Computed values

Formula; Symmetry; System; Functional; Result
ScInN2; P3m1; at 4 GPa; LAK; volume 15.0 Å³/atom
ordered ZnS0.6Te0.4; C2, #5; -1.5% uniaxial strain along [010]; DSH; calculated smallest direct gap 2.912 eV
Pb1 Si1 Sn2; P-6m2, #187; -3% uniaxial strain along [0001]; r2SCAN+SOC; volume 31.8 Å³/atom
Br1 Cl5 In1 Sr2 Tl1; P1, #1; -; DSH; calculated band gap 5.81 eV
ZrAgIn2; P4/mmm; -; TM; "density of states within about 0.2 eV of the Fermi level 0.373 states/eV per atom; mean Fermi velocity 5.889 10⁵ m/s"
ordered Mg0.5Hg0.5S; R3m, #160; at 3 GPa; r2SCAN; "lowest optical phonon at the zone centre (negative if imaginary) 39.23 cm⁻¹; mean lattice thermal conductivity at 300 K 2.256 W/(m K); lattice thermal conductivity across the c axis at 300 K 3.014 W/(m K); lattice thermal conductivity along the c axis at 300 K 0.740 W/(m K); mean lattice thermal conductivity at 300 K with a single isotope of each element 2.282 W/(m K)"
ordered Hg0.2Mg0.8Se0.4Te0.6; R3m, #160; -; r2SCAN; hole mass (harmonic mean over directions) 0.291 m_e
Ca3InO; Pm-3m; -; LDA; volume 21.4 Å³/atom